Calculated properties

Formula, System, Theory, Remark, Result
"free-standing HfO₂ slab (parent phase: tetragonal P42/nmc, orientation: (101), cation layers: 5)", "Miller indices refer to a 3.6 × 3.6 × 5.2 Å cell, 1 O per 45 Å² cell on each surface replaced by 2 Cl each", one-shot HSE06 on r²SCAN+rVV10 orbitals and geometries, not checked against measurements; the k-mesh can miss a band edge, "χ (bulk CBM, two-surface average) 3.05 eV"
"substrate-free ZrO₂ film 6 cation layers thick, cut parallel to the (010) plane of the monoclinic P21/c crystal", "1 O removed per 27 Å² of each surface, with 2 Cl added in place of each", r²SCAN+rVV10, not checked against measurements; the k-mesh can miss a band edge, "χ (bulk CBM, two-surface average) 4.43 eV"
"substrate-free Hf₀.₅Zr₀.₅O₂ film 6 cation layers thick, cut parallel to the (001) plane of the monoclinic P21/c crystal", "2 NH₃ adsorbed on each side of the slab per 27 Å² cell, alternating Hf and Zr cation planes", r²SCAN+rVV10, not checked against measurements; sensitive to the arrangement of H; the k-mesh can miss a band edge, "depth of the bulk conduction band minimum below the higher of the two surface vacuum levels 0.37 eV; χ (bulk CBM, lower-E_vac side) 0.19 eV"